Calculated properties

When the reaction Si2H6* → 2 SiH3* on Ru(0001) precovered with 11.8 Si per nm² (1.02 nm² cell) is calculated with optB88-vdW//rev-vdW-DF2 (remark: the same calculation in rev-vdW-DF2 missed its lab check on clean surfaces' barriers; the layer has a lower arrangement that the search missed; a lower path, on which other bonds change too, may exist), the activation barrier from the adsorbed reactant is 0.82 eV and the energy of the transition state relative to the gas-phase reactant is 0.37 eV.